With r²SCAN, we obtain for rhombohedral SrHfAs$_2$ in R$\bar{3}$m, no. 166 a plasma frequency of 1.72 eV, a rms Fermi velocity of 5.38 ×10⁵ m/s, a resistivity times mean free path of 91.1 ×10⁻¹⁶ Ω m², a lowest plasma frequency of 1.44 eV, a highest plasma frequency of 1.84 eV and a resistivity times mean free path along best axis of 81.6 ×10⁻¹⁶ Ω m².

Calculations on tetragonal Sr$_2$CaZn$_3$ in P4/mmm, no. 123 with r²SCAN yield a plasma frequency of 4.93 eV, a rms Fermi velocity of 6.06 ×10⁵ m/s, a resistivity times mean free path of 14.1 ×10⁻¹⁶ Ω m², a lowest plasma frequency of 4.46 eV, a highest plasma frequency of 5.15 eV and a resistivity times mean free path along best axis of 12.7 ×10⁻¹⁶ Ω m².

With r²SCAN, we obtain for orthorhombic Y$_3$Au$_2$Al$_7$ in Cmmm, no. 65 a plasma frequency of 4.01 eV, a rms Fermi velocity of 5.25 ×10⁵ m/s, a resistivity times mean free path of 17.7 ×10⁻¹⁶ Ω m², a lowest plasma frequency of 2.33 eV, a highest plasma frequency of 4.73 eV and a resistivity times mean free path along best axis of 13.0 ×10⁻¹⁶ Ω m².

Calculations on monoclinic niobium triselenide (NbSe$_3$) in P2$_1$/m, no. 11 with r²SCAN+rVV10 yield a plasma frequency of 1.26 eV, a rms Fermi velocity of 2.77 ×10⁵ m/s, a resistivity times mean free path of 94.6 ×10⁻¹⁶ Ω m², a lowest plasma frequency of 0.77 eV, a highest plasma frequency of 1.87 eV and a resistivity times mean free path along best axis of 48.6 ×10⁻¹⁶ Ω m².

Calculations on orthorhombic Zr$_2$O in Pnnm, no. 58 with r²SCAN yield a plasma frequency of 3.12 eV, a rms Fermi velocity of 3.93 ×10⁵ m/s, a resistivity times mean free path of 21.2 ×10⁻¹⁶ Ω m², a lowest plasma frequency of 2.61 eV, a highest plasma frequency of 3.64 eV and a resistivity times mean free path along best axis of 16.1 ×10⁻¹⁶ Ω m².

With r²SCAN+rVV10, we obtain for orthorhombic FeNbMo$_2$Se$_8$ in Pmm2, no. 25 a plasma frequency of 0.93 eV, a rms Fermi velocity of 2.25 ×10⁵ m/s, a resistivity times mean free path of 137 ×10⁻¹⁶ Ω m², a lowest plasma frequency of 0.57 eV, a highest plasma frequency of 1.21 eV and a resistivity times mean free path along best axis of 97.1 ×10⁻¹⁶ Ω m².

With r²SCAN, we obtain for Ca6Al7 in R-3m a plasma frequency of 3.54 eV, a rms Fermi velocity of 4.68 ×10⁵ m/s, a resistivity times mean free path of 19.6 ×10⁻¹⁶ Ω m², a lowest plasma frequency of 2.13 eV, a highest plasma frequency of 4.06 eV and a resistivity times mean free path along best axis of 15.5 ×10⁻¹⁶ Ω m².

Calculations on orthorhombic CrCo$_5$Al$_6$ in Cmmm, no. 65 with r²SCAN yield a plasma frequency of 3.85 eV, a rms Fermi velocity of 5.52 ×10⁵ m/s, a resistivity times mean free path of 19.5 ×10⁻¹⁶ Ω m², a lowest plasma frequency of 3.22 eV, a highest plasma frequency of 4.31 eV and a resistivity times mean free path along best axis of 15.6 ×10⁻¹⁶ Ω m².

Calculations on monoclinic CaPd$_3$P$_2$ in C2/m, no. 12 with r²SCAN yield a plasma frequency of 3.40 eV, a rms Fermi velocity of 4.03 ×10⁵ m/s, a resistivity times mean free path of 18.3 ×10⁻¹⁶ Ω m², a lowest plasma frequency of 3.07 eV, a highest plasma frequency of 3.77 eV and a resistivity times mean free path along best axis of 15.8 ×10⁻¹⁶ Ω m².

With r²SCAN, we obtain for monoclinic Ba$_2$Sr$_3$Ga$_4$ in P2$_1$/c, no. 14 a plasma frequency of 1.45 eV, a rms Fermi velocity of 2.21 ×10⁵ m/s, a resistivity times mean free path of 54.7 ×10⁻¹⁶ Ω m², a lowest plasma frequency of 0.99 eV, a highest plasma frequency of 1.79 eV and a resistivity times mean free path along best axis of 34.3 ×10⁻¹⁶ Ω m².

With r²SCAN, we obtain for orthorhombic LaNi$_2$ZnAl$_4$ in Immm, no. 71 a plasma frequency of 4.64 eV, a rms Fermi velocity of 6.16 ×10⁵ m/s, a resistivity times mean free path of 15.4 ×10⁻¹⁶ Ω m², a lowest plasma frequency of 3.98 eV, a highest plasma frequency of 5.26 eV and a resistivity times mean free path along best axis of 12.2 ×10⁻¹⁶ Ω m².

Calculations on ScTi2Ta in P4/mmm with r²SCAN yield a plasma frequency of 2.92 eV, a rms Fermi velocity of 2.42 ×10⁵ m/s, a resistivity times mean free path of 15.1 ×10⁻¹⁶ Ω m², a lowest plasma frequency of 2.88 eV, a highest plasma frequency of 3.02 eV and a resistivity times mean free path along best axis of 15.0 ×10⁻¹⁶ Ω m².

Calculations on WMoB2 in Pmc21 with r²SCAN yield a plasma frequency of 6.13 eV, a rms Fermi velocity of 5.71 ×10⁵ m/s, a resistivity times mean free path of 8.49 ×10⁻¹⁶ Ω m², a lowest plasma frequency of 4.95 eV, a highest plasma frequency of 6.74 eV and a resistivity times mean free path along best axis of 6.10 ×10⁻¹⁶ Ω m².

With r²SCAN, we obtain for tetragonal ScPd$_5$Al$_4$ in P4/mmm, no. 123 a plasma frequency of 6.40 eV, a rms Fermi velocity of 7.30 ×10⁵ m/s, a resistivity times mean free path of 9.52 ×10⁻¹⁶ Ω m², a lowest plasma frequency of 5.29 eV, a highest plasma frequency of 6.90 eV and a resistivity times mean free path along best axis of 8.38 ×10⁻¹⁶ Ω m².

Calculations on orthorhombic zirconium disilicide (ZrSi$_2$) in Pnma, no. 62 with r²SCAN yield a plasma frequency of 2.42 eV, a rms Fermi velocity of 5.51 ×10⁵ m/s, a resistivity times mean free path of 48.9 ×10⁻¹⁶ Ω m², a lowest plasma frequency of 2.16 eV, a highest plasma frequency of 2.59 eV and a resistivity times mean free path along best axis of 45.4 ×10⁻¹⁶ Ω m².

Calculations on tetragonal ZrTa$_2$Ir$_9$ in P4/mmm, no. 123 with r²SCAN yield a plasma frequency of 5.01 eV, a rms Fermi velocity of 5.84 ×10⁵ m/s, a resistivity times mean free path of 12.6 ×10⁻¹⁶ Ω m², a lowest plasma frequency of 4.59 eV, a highest plasma frequency of 5.20 eV and a resistivity times mean free path along best axis of 11.7 ×10⁻¹⁶ Ω m².

Calculations on cubic Pu$_3$CSb in Pm$\bar{3}$m, no. 221 with r²SCAN yield a plasma frequency of 1.84 eV, a rms Fermi velocity of 1.13 ×10⁵ m/s, a resistivity times mean free path of 27.5 ×10⁻¹⁶ Ω m² and a spin polarisation of current of -41 %.

With r²SCAN, we obtain for monoclinic BaTa$_{12}$S$_{16}$ in Cm, no. 8 a plasma frequency of 1.37 eV, a rms Fermi velocity of 3.52 ×10⁵ m/s, a resistivity times mean free path of 104 ×10⁻¹⁶ Ω m², a lowest plasma frequency of 0.42 eV, a highest plasma frequency of 2.28 eV and a resistivity times mean free path along best axis of 39.1 ×10⁻¹⁶ Ω m².

Calculations on tetragonal Y$_2$NiCu$_3$Al$_4$ in P$\bar{4}$m2, no. 115 with r²SCAN yield a plasma frequency of 5.33 eV, a rms Fermi velocity of 6.00 ×10⁵ m/s, a resistivity times mean free path of 10.7 ×10⁻¹⁶ Ω m², a lowest plasma frequency of 4.63 eV, a highest plasma frequency of 5.65 eV and a resistivity times mean free path along best axis of 9.29 ×10⁻¹⁶ Ω m².

With r²SCAN, we obtain for tetragonal LaY$_5$Al$_4$ in P4/mmm, no. 123 a plasma frequency of 2.73 eV, a rms Fermi velocity of 3.76 ×10⁵ m/s, a resistivity times mean free path of 27.0 ×10⁻¹⁶ Ω m², a lowest plasma frequency of 1.97 eV, a highest plasma frequency of 3.04 eV and a resistivity times mean free path along best axis of 22.0 ×10⁻¹⁶ Ω m².

With r²SCAN, we obtain for orthorhombic Sr$_2$PdZn$_2$ in Amm2, no. 38 a plasma frequency of 4.37 eV, a rms Fermi velocity of 6.22 ×10⁵ m/s, a resistivity times mean free path of 17.4 ×10⁻¹⁶ Ω m², a lowest plasma frequency of 4.07 eV, a highest plasma frequency of 4.80 eV and a resistivity times mean free path along best axis of 15.4 ×10⁻¹⁶ Ω m².

Calculations on orthorhombic Pd$_4$Cu$_3$Te in Fmmm, no. 69 with r²SCAN yield a plasma frequency of 4.71 eV, a rms Fermi velocity of 5.51 ×10⁵ m/s, a resistivity times mean free path of 13.0 ×10⁻¹⁶ Ω m², a lowest plasma frequency of 3.71 eV, a highest plasma frequency of 5.66 eV and a resistivity times mean free path along best axis of 9.28 ×10⁻¹⁶ Ω m².

With r²SCAN, we obtain for tetragonal ScZr$_4$ in I4/m, no. 87 a plasma frequency of 4.23 eV, a rms Fermi velocity of 3.28 ×10⁵ m/s, a resistivity times mean free path of 9.68 ×10⁻¹⁶ Ω m², a lowest plasma frequency of 4.21 eV, a highest plasma frequency of 4.28 eV and a resistivity times mean free path along best axis of 9.08 ×10⁻¹⁶ Ω m².

With r²SCAN, we obtain for Ba2Mg6Si3 in P-62m a plasma frequency of 2.06 eV, a rms Fermi velocity of 3.27 ×10⁵ m/s, a resistivity times mean free path of 39.8 ×10⁻¹⁶ Ω m², a lowest plasma frequency of 1.49 eV, a highest plasma frequency of 2.89 eV and a resistivity times mean free path along best axis of 20.8 ×10⁻¹⁶ Ω m².

Calculations on Mg5NiRh4 in P4/mmm with r²SCAN yield a plasma frequency of 5.69 eV, a rms Fermi velocity of 6.55 ×10⁵ m/s, a resistivity times mean free path of 10.4 ×10⁻¹⁶ Ω m², a lowest plasma frequency of 4.55 eV, a highest plasma frequency of 6.19 eV and a resistivity times mean free path along best axis of 8.50 ×10⁻¹⁶ Ω m².

With r²SCAN, we obtain for trigonal BaYPd$_2$Ga$_2$ in P$\bar{3}$m1, no. 164 a plasma frequency of 4.25 eV, a rms Fermi velocity of 4.97 ×10⁵ m/s, a resistivity times mean free path of 15.0 ×10⁻¹⁶ Ω m², a lowest plasma frequency of 2.28 eV, a highest plasma frequency of 4.95 eV and a resistivity times mean free path along best axis of 11.7 ×10⁻¹⁶ Ω m².

With r²SCAN, we obtain for tetragonal RhIrPt$_2$ in P4/nmm, no. 129 a plasma frequency of 6.68 eV, a rms Fermi velocity of 4.57 ×10⁵ m/s, a resistivity times mean free path of 5.58 ×10⁻¹⁶ Ω m², a lowest plasma frequency of 5.61 eV, a highest plasma frequency of 7.16 eV and a resistivity times mean free path along best axis of 4.89 ×10⁻¹⁶ Ω m².

With r²SCAN, we obtain for orthorhombic Ca$_2$CoRh$_2$Ir$_2$B$_4$ in Fmmm, no. 69 a plasma frequency of 3.27 eV, a rms Fermi velocity of 3.58 ×10⁵ m/s, a resistivity times mean free path of 18.6 ×10⁻¹⁶ Ω m², a lowest plasma frequency of 2.36 eV, a highest plasma frequency of 4.00 eV and a resistivity times mean free path along best axis of 13.7 ×10⁻¹⁶ Ω m².

With r²SCAN, we obtain for rhombohedral Sr$_3$CaIr$_8$ in R3m, no. 160 a plasma frequency of 3.33 eV, a rms Fermi velocity of 3.54 ×10⁵ m/s, a resistivity times mean free path of 18.2 ×10⁻¹⁶ Ω m², a lowest plasma frequency of 3.02 eV, a highest plasma frequency of 3.48 eV and a resistivity times mean free path along best axis of 17.0 ×10⁻¹⁶ Ω m².

With r²SCAN, we obtain for tetragonal Ca$_2$TiPt$_3$Si$_4$ in P$\bar{4}$m2, no. 115 a plasma frequency of 3.66 eV, a rms Fermi velocity of 4.88 ×10⁵ m/s, a resistivity times mean free path of 18.7 ×10⁻¹⁶ Ω m², a lowest plasma frequency of 1.89 eV, a highest plasma frequency of 4.28 eV and a resistivity times mean free path along best axis of 14.1 ×10⁻¹⁶ Ω m².

With r²SCAN, we obtain for monoclinic V$_2$CuAl in P2$_1$/m, no. 11 a plasma frequency of 4.25 eV, a rms Fermi velocity of 4.11 ×10⁵ m/s, a resistivity times mean free path of 12.7 ×10⁻¹⁶ Ω m², a lowest plasma frequency of 2.89 eV, a highest plasma frequency of 5.20 eV and a resistivity times mean free path along best axis of 8.06 ×10⁻¹⁶ Ω m².

With r²SCAN, we obtain for hexagonal CaAl$_3$ in P6$_3$/mmc, no. 194 a plasma frequency of 4.21 eV, a rms Fermi velocity of 5.48 ×10⁵ m/s, a resistivity times mean free path of 16.5 ×10⁻¹⁶ Ω m², a lowest plasma frequency of 4.07 eV, a highest plasma frequency of 4.48 eV and a resistivity times mean free path along best axis of 15.7 ×10⁻¹⁶ Ω m².